DFT results

Zn$_5$S$_2$Se$_3$ in Imm2, #44, uniaxial strain ∥ [010]: -1.2% by MACE-MPA-0 (machine-learned potential) → E$_{strain}$ 0.797 meV atom⁻¹, tension-positive uniaxial stress -0.960 GPa
InBN$_2$ in P$\bar{4}$m2, #115, uniaxial strain ∥ [001]: +3% by r2SCAN meta-GGA → E$_{strain}$ 9.537 meV atom⁻¹, tension-positive uniaxial stress 10.57 GPa
CuLi$_4$NBrCl in Imm2, #44, (010) in-plane biaxial strain of +0.5% by r2SCAN meta-GGA → E$_{strain}$ 0.296 meV atom⁻¹, mean in-plane stress σ$_∥$ (positive = tensile) 0.572 GPa
half-Heusler CoTiSb in F$\bar{4}$3m, #216, uniaxial strain ∥ [110]: -3% by r2SCAN meta-GGA → E$_{strain}$ 9.968 meV atom⁻¹, tension-positive uniaxial stress -6.355 GPa
HgAg$_2$GeSSe$_3$ in Cm, #8, (001)-plane biaxial strain: +1%, cell clamped out of plane by PET-OMAD-S (machine-learned potential) → E$_{strain}$ 1.748 meV atom⁻¹, mean in-plane stress σ$_∥$ (positive = tensile) 1.089 GPa
Sn$_3$Ga$_3$Au$_2$CuZr$_3$ in P$\bar{1}$, #2, (010) in-plane biaxial strain of -3% by PET-MAD-S 1.6 (machine-learned potential) → E$_{strain}$ 19.61 meV atom⁻¹, mean in-plane stress σ$_∥$ (positive = tensile) -5.655 GPa
GaIn$_5$S$_8$ in I$\bar{4}$, #82, uniaxial strain ∥ [110]: -1% by PET-OMAD-S (machine-learned potential) → E$_{strain}$ 0.425 meV atom⁻¹, tension-positive uniaxial stress -0.592 GPa
Zn$_2$HgCdMg$_2$Te$_6$ in P2, #3, (001) in-plane biaxial strain of -2.4% by r2SCAN meta-GGA → E$_{strain}$ 9.506 meV atom⁻¹, mean in-plane stress σ$_∥$ (positive = tensile) -2.238 GPa
ZnPdLaGe$_2$ in I$\bar{4}$m2, #119, (110) in-plane biaxial strain of +2% by PET-MAD-S 1.6 (machine-learned potential) → E$_{strain}$ 6.099 meV atom⁻¹, mean in-plane stress σ$_∥$ (positive = tensile) 2.473 GPa
Mg$_2$OS in Pmmn, #59, (001) in-plane biaxial strain of -0.8% by r2SCAN meta-GGA → E$_{strain}$ 1.336 meV atom⁻¹, mean in-plane stress σ$_∥$ (positive = tensile) -1.837 GPa
SiGe in P4322, -1.2% uniaxial strain along [001] by GFN1-xTB (tight binding) → E$_{strain}$ 0.844 meV atom⁻¹, tension-positive uniaxial stress -0.954 GPa
AlGaTe3 in Cc, +2% biaxial strain in the (100) plane, other dimensions held by r2SCAN meta-GGA → E$_{strain}$ 4.771 meV atom⁻¹, mean in-plane stress σ$_∥$ (positive = tensile) 1.099 GPa
Li$_2$GeSe$_2$Te in Imm2, #44, (001) in-plane biaxial strain of -1.5% by SevenNet-0 (machine-learned potential) → E$_{strain}$ 1.011 meV atom⁻¹, mean in-plane stress σ$_∥$ (positive = tensile) -0.411 GPa
γ''-Ni$_3$Nb, uniaxial strain ∥ [001]: +2% by PET-OMat-S (machine-learned potential) → E$_{strain}$ 2.583 meV atom⁻¹, tension-positive uniaxial stress 3.485 GPa
CsRbCaH4 in I4mm, +4.5% shear strain between [100] and [001] by GGA-PBEsol → E$_{strain}$ 1.185 meV atom⁻¹, stress in shear 0.394 GPa
BeO in F-43m, +2% biaxial strain in the (110) plane, other dimensions held by GGA-PBEsol → E$_{strain}$ 8.280 meV atom⁻¹, mean in-plane stress σ$_∥$ (positive = tensile) 10.36 GPa
AlGa$_2$P$_3$ in I$\bar{4}$m2, #119, (001) in-plane biaxial strain of +1.5% by r2SCAN meta-GGA → E$_{strain}$ 3.773 meV atom⁻¹, mean in-plane stress σ$_∥$ (positive = tensile) 2.075 GPa
ilmenite-type MgSiO$_3$, uniaxial strain ∥ [1$\bar{1}$00]: +1.5% by rigid-ion Morse (force field) → E$_{strain}$ 1.146 meV atom⁻¹, tension-positive uniaxial stress 2.533 GPa
AlGaB$_2$N$_4$ in Pm, #6, (010) in-plane biaxial strain of +3% by PET-OMat-S (machine-learned potential) → E$_{strain}$ 28.21 meV atom⁻¹, mean in-plane stress σ$_∥$ (positive = tensile) 17.24 GPa
L21 AlNi$_2$Ta, (001)-plane biaxial strain: +1%, cell clamped out of plane by EAM (force field) → E$_{strain}$ 2.132 meV atom⁻¹, mean in-plane stress σ$_∥$ (positive = tensile) 2.429 GPa
alpha-SnS in Pnma, +3% biaxial strain in the (001) plane, other dimensions held by MACE-MPA-0 (machine-learned potential) → E$_{strain}$ 6.983 meV atom⁻¹, mean in-plane stress σ$_∥$ (positive = tensile) 1.358 GPa
CdSr$_2$O$_3$ in Imm2, #44, (001) in-plane biaxial strain of +0.8% by r2SCAN meta-GGA → E$_{strain}$ 1.180 meV atom⁻¹, mean in-plane stress σ$_∥$ (positive = tensile) 1.493 GPa
AlIn$_3$As$_2$Sb$_2$ in Pmm2, #25, uniaxial strain ∥ [010]: +3% by DFT-LDA → E$_{strain}$ 5.627 meV atom⁻¹, tension-positive uniaxial stress 2.046 GPa
AgTi in Pmma, #51, (010) in-plane biaxial strain of +1.2% by EAM (force field) → E$_{strain}$ 2.844 meV atom⁻¹, mean in-plane stress σ$_∥$ (positive = tensile) 2.135 GPa